Computed values

[HSE06] diamond (C), pair made of a substitutional silicon impurity and a substitutional magnesium impurity (Si_C–Mg_C), charge +1, spin 1/2, about Cs symmetry, nucleus: C with 4 C at 1.48 to 1.57 Å, 1.48 Å from the atom with the most spin, mean of 2 alike (remark: probably depends on the cell's size): smallest-magnitude principal component of the carbon-13 HFC tensor = -3.86 MHz, principal ¹³C hyperfine coupling constant of intermediate magnitude = -12.2 MHz, largest-magnitude principal value of the ¹³C hyperfine tensor = -13.0 MHz, core spin-polarisation contribution to the ¹³C Fermi contact term = -1.79 MHz
[r²SCAN] amorphous InGaZnO_x (In/Ga/Zn molar ratio 2/3/1), Zn atom (bonded to 5 O and 1 H; to 5 O without the defect; 1.96 Å from the defect) at interstitial H (charge -1; as H on metal; nearest metals Zn at 1.7 Å, Zn at 2.0 Å, In at 2.4 Å, In at 2.8 Å and Ga at 3.6 Å) (remark: not checked against measurements; a learned potential made the glass; usually not the lowest form at this charge; includes a lasting rearrangement of the glass; without the cell's charged background, about 0.2 eV higher per unit of positive charge; with the core hole its sign may differ): ΔEB(Zn 1s, initial state) with respect to the pristine-film Zn average = -0.62 eV, initial-state chemical shift of the Zn 1s XPS binding energy from the same atom's defect-free value = -0.01 eV
[DD-RSH-CAM] Mg3CdTe4 in P-43m, no. 215, bismuth-for-tellurium substitution (Bi_Te), alloy with ordered site occupancies (remark: spin-orbit coupling matters here, and is left out; a charge may not be stable; this method missed its lab check): (2+/1+) defect level above the top of the valence band = 0.66 eV, (2+/1+) defect level below the bottom of the conduction band = 2.70 eV, (1+/0) defect level above the top of the valence band = 0.84 eV, (1+/0) defect level below the bottom of the conduction band = 2.51 eV
[PBEsol on HSE06 geometries] corundum (Al2O3), pair made of a zirconium-for-aluminum substitution and a fluorine-for-oxygen substitution (Zr_Al–F_O), charge +1, spin 1/2, about C1 symmetry, nucleus: F with 2 Al at 1.79 to 1.98 Å and 1 Zr at 2.12 Å, part of the defect, 2.12 Å from the atom with the most spin (remark: in a test radical the isotropic part was over 25% off the all-electron value): ¹⁹F isotropic hfc constant = 177 MHz, axial component b of the fluorine-19 hyperfine interaction (A∥ = a_iso + 2b) = 63.2 MHz
[r²SCAN] single C atom inserted into amorphous Ru70Ta30, in one cell, at the most stable site, with nearby atoms Ru 2.05, Ru 2.11, Ru 2.13, Ru 2.16, Ta 2.35, Ru 2.36, Ta 2.49 Å away, without zero-point energy (remark: not checked against measurements; a learned potential made the glass): E_sol per atom at the most stable site, diamond reference = -0.43 eV
[r2SCAN+rVV10 on r2SCAN geometries] an extra Mg atom in amorphous ZrSiO4, charge +2, Fermi level at mid-gap, mean over cells' lowest sites (remark: not checked against measurements; a learned potential made the glass): solution energy with bulk magnesium as the reference state = -3.83 eV, incorporation energy relative to an isolated Mg atom = -5.65 eV
[rev-vdW-DF2] bare tetragonal SrTiO3(001), TiO2-ended, ordered monolayer of the phosphonic acid C4H11O3P (R-PO(OH)2 → RPO3H* + H*, R = butyl, H* on a surface anion), 3.3 × 10¹⁴ molecules/cm², 1 per cell: number of gauche dihedrals in the tail chains = 0 per cell, mean number of adsorbate–substrate bonds = 2 per molecule, average O–Ti bond length (molecule–surface) = 2.00 Å
[r²SCAN] Nb on Ni's site in amorphous Ni55W45, mean over sites (remark: not checked against measurements; a learned potential made the glass; only 1 site gave a value; sites were chosen for an easy hop of the host's atom): vacancy-mediated migration barrier into an adjacent Ni vacancy = 0.08 eV
[r2SCAN+rVV10] SiO2(101) (α-cristobalite, 4.9 single silanols/nm²), band of the bend of OH bonded to Si (the lower in wavenumber of 2 such; one mode per cell) at the reacting site after the step Hf-O-H* + InMe3 → Hf-O-InMe2* + CH4 (earlier: HfCl4 binds at O-H and loses Cl as HCl, then H2O replaces the grafted group's Cl with OH, releasing HCl (three times)), 1.6 nm² supercell (remark: not checked against measurements; the product may have lower forms): IIR per cell (E ⊥ surface) = 21 km/mol
[HISS] near-interface arsenic vacancy in the Al2O3/In-terminated InAs(001) stack, 2.0 Å into the InAs from interface 1, the upper cation-terminated (001) face of InAs against Al2O3, site bonded to 4 In (remark: one site in one model; shallow levels aren't counted; a nearby site is lower; a lower state of another sort isn't counted; includes a wider rearrangement of the stack; the defect moves or rebonds away from this site): stable charge state q at EF = EV (InAs) = 3 e, stable charge state at the CBM of InAs = 1 e
[r²SCAN] amorphous In-Ga-O with In:Ga = 1:1, O atom (bonded to 2 In and 1 Ga; 3.14 Å from the defect) at an O vacancy with one H 3.7 Å away (charge -1; as H on metal; the missing O was bonded to 1 In and 2 Ga; the metals nearest to the vacant site are In at 1.5 Å, In at 2.0 Å, In at 2.4 Å, In at 3.3 Å and Ga at 3.3 Å) (remark: not checked against measurements; a learned potential made the glass; it may ionize in a larger cell; metals trap two of the electrons, and in HSE06 such forms are almost never as stable as charge +1; without the cell's charged background, about 0.2 eV higher per unit of positive charge; with the core hole its sign may differ): ΔEB(O 1s, initial state) with respect to the pristine-film O average = 0.14 eV, initial-state chemical shift of the O 1s XPS binding energy from the same atom's defect-free value = 0.12 eV
[DD-PBE0] H-occupied O vacancy in amorphous In-Si oxide with In:Si = 14:1, mean across sites (remark: a learned potential made the glass; not checked against measurements; in r2SCAN it would probably ionise first at some sites): lowest single-hop barrier from metal-bound H to hydroxyl, charge state +1 = 1.07 eV, lowest barrier for a single H hop between metal atoms, charge state +1 = 1.49 eV
[r2SCAN on r2SCAN+rVV10 geometries] a-Y2O3, reaction Y-O + NH3 → Y-NH2 + H-O of one molecule with one Y-O bond, reaction at one typical 2.16 Å bond, where the attacked Y has 6 O ligands and the departing O binds 4 Y at 87°, 100° and 105° to that bond (remark: barely checked against measurements; a learned potential made the glass; other bonds change too; probably about 0.2 eV too low, to judge by coupled cluster on molecules; the search is unsure in glasses with a metal; next to no barrier is left with zero-point energy; the attacked bond doesn't fully break): activation barrier ΔE‡ referenced to the molecule's most stable precursor state at the bond = 0.05 eV
[r2SCAN+rVV10] polar Pca2₁ HfO2 with anion-site N at 3.12% and charge-compensating O vacancies at 1.56% of the O sites, (111) film, 0% biaxial strain, Hf32O61N2 supercell, uniform switching with polar and spacer layers exchanging roles: average anion displacement relative to the cations = 0.552 Å, effective charge per anion over the polarisation reversal path = -1.98 e
[PBEsol ΔSCF on r2SCAN+rVV10 geometries] bare β-Ga2O3 (010) surface, F atom (in C4F5; bonded to C; F-C 1.30 Å) of reacted hexafluorobutadiene (split into F (on Ga) and C4F5 (on Ga and O)), surface coverage 0.73 nm⁻² (remark: its lab check passed, but had no case like this; the surface is metastable, as it has a lower form; other products may be lower): EB(F 1s) (adsorbate-free surface E_vac = 0, calibrated to one experimental line) = 693.24 eV
[rev-vdW-DF2] bare WC(0001), ending in W, ordered monolayer of the amine C18H39N (R-NH2 → RNH2*, R = octadecyl), 4.55 × 10¹⁴ molecules/cm², 1 per cell (remark: this kind of calculation missed its lab check; such changes were mostly too negative): work function shift ΔΦ on coating = -2.82 eV
[HSE06] H-occupied O vacancy in amorphous In-Si oxide with In:Si = 5:1, average, 4 sites, each with 2 In + 1 Si around it (remark: a learned potential made the glass; not checked against measurements; in r2SCAN it would probably ionise first at some sites): lowest single-hop barrier from metal-bound H to hydroxyl, charge state +1 = 1.57 eV
[r²SCAN] amorphous In-Ga-O with In:Ga = 2:1, O atom (neighbours Ga at 1.79 Å (which has 4 O), In at 2.04 Å (5 O), In at 2.27 Å (4 O); 3.27 Å from the defect) at an O vacancy (charge 0; the missing O was bonded to 2 In and 1 Ga; nearest metals In at 1.7 Å, In at 1.9 Å, Ga at 2.0 Å, In at 3.6 Å and In at 3.8 Å) (remark: such values missed their lab check; a learned potential made the glass): NQCC C_Q for ¹⁷O = 4.12 MHz, quadrupole asymmetry parameter η = 0.76
[rev-vdW-DF2] monolayer GaSe-type AlSe on a polar monolayer of CuInP2Se6, √3×√3 on 1×1 cells, rotated by 30°, the polar layer strained to fit, as the polar layer's dipole switches from away from GaSe-type AlSe to toward it (remark: not checked against measurements): ESP step change (top-side vacuum minus bottom-side vacuum) = 0.571 V, change in the mean electrostatic potential at GaSe-type AlSe's atoms relative to the polar layer's = 0.260 V
[rev-vdW-DF2 on r2SCAN+rVV10 geometries] a-Si2N2O, reaction Si-O + CH3OH → Si-OCH3 + H-O of one molecule with one Si-O bond, one representative site, d(Si–O) = 1.64 Å, ∠Si–O–Si = 114°, attacked Si bound to 1 O + 3 N, leaving O to 2 Si (remark: not checked against measurements; a learned potential made the glass; other bonds change too): energy of the pre-reaction complex relative to the gas-phase molecule and the bare glass = 1.74 eV
[r2SCAN+rVV10] Mg 4-atom cluster supported on TiN(111) with a complete F layer occupying the next layer of N sites, unreacted with the surface (remark: this method missed its lab check; an idealized termination): E(heaped or upright) − E(flat-lying) = -0.03 eV
[G0W0@ωB97X-D3(BJ)//ωB97X-D3(BJ)] gaseous NiO2, name: nickel dioxide (remark: not checked against measurements; a ground state's spin is unsure): binding energy of occupied level 13 counted down from the HOMO, degenerate levels counted once = 15.5 eV, binding energy of occupied level 14 counted down from the HOMO, degenerate levels counted once = 15.9 eV, binding energy of occupied level 15 counted down from the HOMO, degenerate levels counted once = 16.2 eV, binding energy of occupied level 16 counted down from the HOMO, degenerate levels counted once = 27.8 eV, binding energy of occupied level 17 counted down from the HOMO, degenerate levels counted once = 30.3 eV
[HSE06 on r2SCAN geometries] 4H-SiC (space group P6₃mc) with 1.56% of the Si atoms replaced by V (7.6×10²⁰ cm⁻³), periodic neutral impurity centers of C1h symmetry, pseudo-cubic site with a first shell of 4 C, pristine r2SCAN lattice vectors, non-SOC calculation (remark: not checked against measurements; another form is close in energy, and other methods may prefer it): theoretical centroid of the lowest majority-spin V-d-derived gap state relative to E_VBM = 0.29 eV, theoretical bottom of the lowest majority-spin V d level in the gap (above the valence band edge) = 0.27 eV, theoretical upper edge of the lowest majority-spin V d impurity band in the gap above the valence band edge = 0.35 eV, filling of the lowest majority-spin V d level in the forbidden gap = 100 %, share on V of the lowest majority-spin V d level in the gap = 70 %
[r2SCAN+rVV10//rev-vdW-DF2] reaction AlH(CH3)2* → AlH(CH3)* + CH3* on Al/Ni-terminated NiAl(110) precovered with 7.5 CH3 per nm², 0.94 nm² surface supercell (remark: the same calculation in rev-vdW-DF2 missed its lab check on clean surfaces' barriers; the barrier may be far too high, as the path may not begin at the reactant's lowest pose; counts from the reactant's rearranged layer; the top may be too high, as its layer is in a higher form than the reactant's): TS energy vs. gas-phase reactant = -0.63 eV, transition-state energy relative to that on the clean surface, both referenced to the gas phase = 1.14 eV
[ωB97M-V//r2SCAN+rVV10] InSb (110) surface, otherwise clean, reaction AsH3(g) + Cl* → AsH2* + HCl(g) (exchange with a surface group; the molecule's H atom bonds to the surface group's Cl atom, and the rest of the molecule stays on the surface) at a surface In atom, H bonded to a neighbouring Sb, A = 1.80 nm² per cell (remark: not checked against measurements): ΔE_ads before reaction (negative if bound) = -0.72 eV, energy change on going from the separated reactants to the separated products = 0.53 eV, pre-desorption reaction energy, from separated reactants to adsorbed products = 0.32 eV, desorption energy of the gas-phase product = 0.21 eV
[binary-encounter-Bethe (BEB) theory on G0W0 levels//ωB97X-D3(BJ)] gaseous InMe2(NMe2), name: (dimethylamido)dimethylindium (remark: this method missed its lab check): maximum total electron-impact ionization cross section = 20.3 Å²
[r²SCAN] amorphous In-Ga-O with In:Ga = 1:2, In atom (bonded to 6 O; 3.08 Å from the defect) at interstitial H (charge -1; as a hydroxyl; nearest metals Ga at 2.4 Å, Ga at 2.4 Å, Ga at 2.5 Å, In at 2.6 Å and Ga at 3.1 Å) (remark: not checked against measurements; a learned potential made the glass; metals trap two of the electrons, and in HSE06 such forms are almost never as stable as charge +1; includes a lasting rearrangement of the glass; without the cell's charged background, about 0.2 eV higher per unit of positive charge; with the core hole its sign may differ): ΔEB(In 1s, initial state) with respect to the pristine-film In average = -0.15 eV, initial-state chemical shift of the In 1s XPS binding energy from the same atom's defect-free value = 0.14 eV
[r²SCAN] diffusion of Co along the Cu(111)–α-Al2O3(0001) coincidence boundary, Al2O3 being Al-terminated, 13:4 heterointerface supercell, azimuthal angle 13.9°, misfit strain of -4.2% and -4.2% accommodated in Al2O3 (remark: this method missed its lab check; an idealized interface; the cell's two interfaces act on each other across the thin layer): segregation energy relative to the most stable site in bulk Cu (negative = favourable) = -0.54 eV
[harmonic transition-state theory on optB88-vdW//rev-vdW-DF2] H2_ads → 2 H_ads on Rh(211) (preadsorbed acac, 2.2 nm⁻²), 1.78 nm² cell, acac: acetylacetonate (remark: the same calculation in rev-vdW-DF2 missed its lab check on clean surfaces' barriers; it may split as it lands): log10(k1/s⁻¹), forward step, T = 200 °C = 13.0, log10(k1/s⁻¹), forward step, T = 300 °C = 13.0, log10(k1/s⁻¹), forward step, T = 400 °C = 13.0
[r2SCAN + T-matrix and Boltzmann transport] beta-Si3N4, carbon-for-nitrogen substitution (C_N), 2c N site (threefold axis), q = +1, C off-site, no free-carrier scattering, 1×10²⁰ cm⁻³, direction-averaged (remark: this method missed its lab check on dopants that give free carriers; the defect's scattering is probably a little low; this method makes the pure crystal's conductivity far too high): lattice thermal conductivity κL at 300 K including only the force-constant perturbation of the defect = 141 W/(m K)
[r²SCAN] amorphous InGaZnO_x (In/Ga/Zn molar ratio 1/1/4), In atom (with a share of the trapped electrons; neighbours O at 2.10, 2.17, 2.25 and 2.38 Å; nearest metal In at 2.81 Å; 2.42 Å from the defect) at an O vacancy holding one H (charge -1; as H on metal; the missing O was bonded to 1 In, 1 Ga and 2 Zn; nearest metals Ga at 1.9 Å, Zn at 2.1 Å, In at 2.4 Å, Zn at 2.6 Å and In at 3.3 Å) (remark: not checked against measurements; a learned potential made the glass; it may ionize in a larger cell; metals trap two of the electrons, and in HSE06 such forms are almost never as stable as charge +1; without the cell's charged background, about 0.2 eV higher per unit of positive charge; with the core hole its sign may differ): ΔEB(In 1s, initial state) with respect to the pristine-film In average = 0.04 eV, initial-state chemical shift of the In 1s XPS binding energy from the same atom's defect-free value = -0.24 eV
[PBEsol] Co diffusion along the Σ5 (310)[001] symmetric tilt grain boundary in fcc Ir (remark: the same calculation in r2SCAN missed its lab check): Co interstitial(cy) migration barrier along [001] = 1.39 eV, Co interstitial(cy) migration barrier along [1-30] = 1.87 eV